formula, space group, system, functional, result
spinel Y2CdSe4, Fd-3m, "gap: G0W0, wavelength: 589, thickness: 500", r2SCAN+rVV10 with independent particles and G0W0's gap, spread of the onset of absorption between polarisations 0.00 eV; absorption coefficient at 589 nm 1.06 per μm; limiting solar efficiency of a film 500 nm thick 16.2 %; electronic permittivity by independent particles 5.79
Ba4Fe4O11, Cmmm, -, r²SCAN, net moment 0.0 μB/atom